Task: estimate the transition-state theory on rev-vdW-DF2//r2SCAN+rVV10 (no better than guessing on published processes) result for the initial uptake of tetrakis(ethylmethylamido)hafnium after the inhibitor (dimethylamino)trimethylsilane (100 Pa; a full layer wherever it stays) on bare Cu(111) versus amorphous SiO2 with 4.1 OH per nm² (precursor at 10 Pa) (remark: this method missed its lab check on sticking probabilities; first steps on ideal surfaces, not a film's selectivity; one patch of a glass that a learned potential made; the slab has a lower form; this approach missed its lab check on selectivity; uptake on Cu(111) may be too high; uptake on SiO2 may be too high).
Answer: lg of the substrate-to-substrate uptake rate ratio, Cu(111) divided by SiO2, T = 150 °C 29.4 and lg of the substrate-to-substrate uptake rate ratio, Cu(111) divided by SiO2, T = 250 °C 25.6